First-principles data

[DD-RSH-CAM] ferroelectric orthorhombic HfO₂, W at the Hf position: ZPL (e⁻ capture at q = +2) = 3.57 eV, relaxation energy for electron capture in charge state +2 = 0.98 eV, mean phonon energy ħω for electron capture at q = +2 = 82 meV, lower limit of the Huang-Rhys parameter for electron capture at q = +2 = 12.0, classical electron capture barrier for charge state +2 = 1.71 eV, E_em (radiative e⁻ capture, initial charge +2) = 2.59 eV